First-principles data

Task: estimate the RPBE on r2SCAN geometries result for vacancy-mediated migration of Bi in trimolybdenum silicide [Pm-3n, no. 223] (on Mo's site, paired with a vacancy of Mo) (remark: not checked against measurements).
Answer: solute–vacancy binding energy (positive = attractive) 2.11 eV

Task: estimate the RPBE on r2SCAN geometries result for Fe migration by the vacancy mechanism in TaN [P-6m2] (on Ta's site, paired with a vacancy of Ta) (remark: not checked against measurements).
Answer: solute–vacancy binding energy (positive = attractive) 0.35 eV

Q: What does optB86b-vdW on r2SCAN geometries give for vacancy-mediated migration of Be in ruthenium monosilicide [Pm-3m, no. 221] (on Si's site, paired with a vacancy of Si) (remark: not checked against measurements; may not be converged with the cell's size)?
A: The solute–vacancy binding energy (positive = attractive) is -0.23 eV.

Task: estimate the PBEsol on r2SCAN geometries result for vacancy-mediated migration of Mo in hafnium diboride [P6/mmm, no. 191] (on Hf's site, paired with a vacancy of Hf) (remark: not checked against measurements; may not be converged with the cell's size).
Answer: solute–vacancy binding energy (positive = attractive) 0.58 eV

Task: estimate the optB86b-vdW on r2SCAN geometries result for vacancy-mediated migration of Pt in Al3 Ni2 [P-3m1, no. 164] (on Al's site, paired with a vacancy of Al) (remark: not checked against measurements; the host rearranges differently round the pair and the lone vacancy; in the lowest pair an atom of Ni has filled the Al vacancy and left its own site empty).
Answer: solute–vacancy binding energy (positive = attractive) 0.53 eV

Task: estimate the r2SCAN meta-GGA result for vacancy-mediated migration of Os in Al3 Ru2 [I4/mmm, no. 139] (on Al's site, paired with a vacancy of Al) (remark: not checked against measurements; the host rearranges differently round the pair and the lone vacancy; in the lowest pair an atom of Ru has filled the Al vacancy and left its own site empty).
Answer: solute–vacancy binding energy (positive = attractive) 0.40 eV

Q: What does RPBE on r2SCAN geometries give for vacancy-mediated migration of Ge in zirconium disilicide [Cmcm, no. 63] (on Si's site, paired with a vacancy of Si, axes c < a < b) (remark: not checked against measurements)?
A: The solute–vacancy binding energy (positive = attractive) is 0.07 eV.

Q: What does RPBE on r2SCAN geometries give for Sc migration by the vacancy mechanism in Mo2C [Pbcn] (on Mo's site, paired with a vacancy of Mo, axes a < c < b) (remark: not checked against measurements)?
A: The solute–vacancy binding energy (positive = attractive) is 0.15 eV.